First-principles data

At the vdW-DF-cx level, NaAgH2O2 (space group Pma2) (+1.2% biaxial strain in the (010) plane) shows a conduction-band effective mass of 0.65 m₀.
At the PBE0@PBE level, ordered Ga0.2Al0.8P (space group No. 44) shows a computed direct band gap of 2.970 eV.
At the SevenNet-l3i5 (machine-learned potential) level, Sr2HfFeO6 (space group No. 225) shows a V/N of 13.0 Å^3/atom.
According to vdW-DF-cx, Fe2CoNi (space group No. 225) (at 6 GPa) has a magnetic moment of 1.94 μ_B/atom.
According to RPBE, ordered In0.5Ga0.5N (space group No. 8) has a hole effective mass mh* harmonically averaged over directions of 0.160 m₀.
In the lab, WAl4 (Cm) shows a density of 6.04 g/cm³ (X-ray). According to GGA-PBE, WAl4 (space group Cm) has an a-axis lattice constant of 5.278 angstrom, a lattice parameter b of 17.82 angstrom, a lattice constant c of 5.243 angstrom, a mass density of 5.985 g/cm3, a mean nearest-neighbor separation of 2.627 angstrom and a β (conventional cell) of 99.97 degrees.
In experiments on Si (Fd-3m), the Young's modulus is 162 GPa. In experiments on Si (diamond, Fd-3m), the shear modulus is 67 GPa (298 K, in the (111) plane). According to GGA-PBEsol, hexagonal diamond silicon (space group No. 194) has a Hill-averaged shear modulus GH of 60.17 GPa, a VRH Young's modulus of 148.7 GPa, an elastic tensor component C11 of 184.6 GPa, an elastic tensor component C12 of 55.18 GPa and an elastic tensor component C13 of 38.43 GPa.
According to r²SCAN, MgCr2O4 (space group I41/amd) (+3% biaxial strain in the (001) plane) has a magnetic moment of 0.00 μ_B/atom.